polar orthorhombic HfO<sub>2</sub> (space group Pca2₁), film orientation (101), -1% biaxial strain, lowest unconstrained path located for switching 32 formula units by DFT-LDA (remark: not checked against measurements) => switching barrier 55.4 meV per formula unit
W (110), bare, HfCl4 adsorbed on a full inhibitor layer of CF3COOH (bound by CF3COOH → C2OF3* + O* + ½ H2; 3.4 per nm²), 1.48 nm² of surface per supercell by transition-state theory on r²SCAN+rVV10 (remark: not checked against measurements; with estimated vibrations) => Arrhenius activation energy of molecular desorption (250 °C) 1.20 eV, log10 of the prefactor of molecular desorption in s⁻¹ (250 °C) 18.3, log10 of the rate constant of molecular desorption in s⁻¹ (150 °C) 4.0, log10 of the rate constant of molecular desorption in s⁻¹ (250 °C) 6.7, log10 of the rate constant of molecular desorption in s⁻¹ (350 °C) 8.6
Si(100)-(2×1), with one Br on each dimer atom, etch step (*Si)2(*SiBr)SiBr + HBr(g) → (*Si)2SiBr2 + *SiHBr (HBr breaking the Si-Si dimer bond), 1.18 nm² cell by r²SCAN+rVV10 => length of the new Si-Br bond in the product 2.25 Å, length of the new Si-H bond in the product 1.52 Å
wurtzite GaN(0001) thin film sandwiched between NiAl(110) electrodes under short-circuit conditions, 8 cation monolayers, CsCl-structured NiAl epitaxially strained to the film, atomically sharp interfaces, single domain, layers counted from the interface P points away from by r²SCAN+rVV10 (remark: not checked against measurements) => out-of-plane polar cation-anion offset in cation plane 7 0.65 Å, out-of-plane polar cation-anion offset in cation plane 8 0.70 Å
gas-phase dissociative electron attachment e⁻ + GaMe3(NCMe) → GaMe3⁻ + MeCN, NCMe: acetonitrile by ωB97M-V//ωB97X-D3(BJ) (remark: not checked against measurements) => thermochemical threshold energy at 0 K 0.63 eV
vapor-phase oxidative addition reaction between Ir(acac)(CO)<sub>2</sub> and SiH<sub>2</sub>Cl<sub>2</sub> yielding Ir(SiH<sub>2</sub>Cl)(acac)Cl(CO)<sub>2</sub>, acac: acetylacetonate by ωB97X-D3(BJ) => Hirshfeld charge on the Ir in the first reactant 0.09 e, Si-Cl distance (reacting bond in the second reactant) 2.04 Å, Si-Cl Mayer bond order (reacting bond in the second reactant) 1.18, Hirshfeld charge on the Si in the second reactant 0.35 e
silver(II) oxide (AgO) (P4<sub>2</sub>/mmc, No. 131), relaxed using the r2SCAN functional by LAK + Boltzmann transport with a constant relaxation time (remark: the same calculation in r2SCAN missed its lab check on Hall coefficients for a constant mean free path) => ordinary weak-field Hall coefficient at 295 K (negative if electron-like) (field along a) -3.49 ×10⁻¹⁰ m³/C, ordinary weak-field Hall coefficient at 295 K (negative if electron-like) (field along c) 1.31 ×10⁻¹⁰ m³/C, ordinary weak-field Hall coefficient at 295 K (negative if electron-like) (averaged over directions) -1.89 ×10⁻¹⁰ m³/C
Ti segregant at the coincidence interface between Ir(111) and β-Si<sub>3</sub>N<sub>4</sub>(0001), substituting for Ir 1.0 Å from the interface plane, one solute atom per 1.60 nm², matched at 25:3 surface cells, rotated by 30°, Si<sub>3</sub>N<sub>4</sub> strained by 3.2% and 3.2% by DFT (r2SCAN) (remark: not checked against measurements; an idealized interface, with no sites tried inside the Si3N4) => segregation energy from a substitutional site in bulk Ir (negative if bound) -0.47 eV
ruthenium aluminide (RuAl) (Pm-3m, No. 221), self-supporting film (orientation (100), thickness 0.75 nm), 5 atomic layers, Al-terminated on both sides, ordered N adlayer of 5.6 atoms/nm² on the top surface by RPBE on rescaled r²SCAN geometries => density of states at the Fermi level (per atom of the conductor) 0.442 states/(eV atom)
amorphous multicomponent oxide with In, Ga and Zn cations in a mole ratio of 2:1:2, In atom (bonded to 6 O; 3.60 Å from the defect) at an O vacancy holding one H (charge -1; as H on metal; the missing O was bonded to 1 In, 1 Ga and 1 Zn; nearest metals Ga at 1.8 Å, Zn at 2.0 Å, In at 2.5 Å, Zn at 3.0 Å and Zn at 3.3 Å) by DFT (r2SCAN) (remark: such values missed their lab check, which had only other elements; a learned potential made the glass; it may ionize in a larger cell; metals trap two of the electrons, and in HSE06 such forms are almost never as stable as charge +1; includes a lasting rearrangement of the glass) => quadrupole coupling C_Q of ¹¹⁵In -152 MHz, field-gradient asymmetry η 0.55
regular Zn–O bond near the interface between amorphous InGaZn<sub>4</sub>O<sub>7</sub> and amorphous Al<sub>2</sub>O<sub>3</sub> on top of it, 0.1 Å into the amorphous InGaZn4O7 from interface 2, total charge 0, reaction: Zn-O + H2O → Zn-OH + H-O by RPBE (remark: one path at one site in one model; the bonds that change differ from those named; an end point may not be fully relaxed; the path dips below its end; not checked against measurements) => energy of the final state relative to the neutral site alone and H2O in the gas 1.75 eV
amorphous In-Ga-Zn oxide (In:Ga:Zn = 10:1:1), O atom (bonded to 3 In and 1 Zn at 1.99 to 2.24 Å), defect-free, quenched sample 4 by HSE06 on r²SCAN geometries (remark: such values missed their lab check; a learned potential made the glass) => quadrupole coupling C_Q of ¹⁷O 1.90 MHz